First-principles data

Calculations on Sb on Zn's site in ZnTe (space group F-43m) (in its lowest form at each charge) with DFT-r2SCAN (remark: one charge would lose its carrier to a band; not checked against measurements) yield a (2+/1+) CTL above the VBM of -0.16 eV, a pressure coefficient of the (+2/+1) transition level relative to the valence band maximum of -14 meV/GPa and a rate of change with pressure of EC − ET for the (+2/+1) level of 115 meV/GPa. With DFT-HSE06, we obtain for B-site vanadium in zinc blende BAs (net spin moment: 2 μB for charge 0, 3 μB for charge -1, metastable defect configuration for charge -1) a (0/1−) CTL above the VBM of 1.62 eV and a (0/1−) CTL below the CBM of 0.21 eV. With DFT-HSE06, we obtain for the Ti interstitial (Ti(i)) in alpha-Al2O3 (space group R-3c, rhombohedral) (remark: a lower state may be missing; less sure for a partly filled d or f shell; a charge may not be stable; the host's gap may be too narrow; this method missed its lab check) a (2−/4−) CTL above the VBM of 7.94 eV and a (2−/4−) CTL below the CBM of 0.18 eV. Calculations on one additional In atom in an amorphous SiOₓ network with x = 1.75 (ensemble mean over amorphous models, lowest-energy site in each) with PBEsol on r²SCAN geometries (remark: not checked against measurements; the glass is a bond-switching model) yield a (1+/0) CTL above the VBM of 2.98 eV.